DFT results

amorphous indium gallium zinc oxide with an atomic ratio of In:Ga:Zn = 2:1:3, O atom (neighbours Ga at 1.91 Å (which has 4 O), In at 2.16 Å (6 O), In at 2.19 Å (6 O), In at 2.30 Å (6 O)), quenched structure 6, no defects, broadening of 1 eV, energy axis shifted so the ZnO peak matches experiment
functional: LAK with a full core hole on r2SCAN geometries
remark: such values missed their lab check; a learned potential made the glass
onset energy of the oxygen K-edge NEXAFS spectrum at the 0.25 Mb level: 531.91 eV
absorption-weighted mean photon energy ⟨E⟩ at the O K edge from 528 to 548 eV: 538.58 eV
O K-edge NEXAFS peak position (1st of 2): 533.6 eV
O K-edge XAS peak position (peak 2 of 2): 538.1 eV

amorphous In-Ga oxide (In:Ga = 2:1), O atom (neighbours In at 2.11 Å (which has 5 O), In at 2.12 Å (6 O), In at 2.29 Å (5 O), In at 2.57 Å (6 O); 2.57 Å from the defect) at an O vacancy (charge 0; the missing O was bonded to 3 In; nearest metals In at 1.6 Å, In at 1.9 Å, In at 2.3 Å, In at 3.3 Å and In at 3.5 Å), 1 eV broadening, energy scale calibrated to ZnO's measured peak
functional: r2SCAN with half a core hole
remark: such values missed their lab check; a learned potential made the glass
onset energy of the oxygen K-edge NEXAFS spectrum at the 0.25 Mb level: 530.86 eV
absorption-weighted mean photon energy ⟨E⟩ at the O K edge from 528 to 548 eV: 537.61 eV
O K-edge NEXAFS peak position (1st of 4): 533.0 eV
O K-edge XAS peak position (peak 2 of 4): 536.4 eV
O K-edge XANES peak position (peak 3 of 4): 539.9 eV
energy of the 4th of 4 peaks in the oxygen K-edge X-ray absorption spectrum: 545.6 eV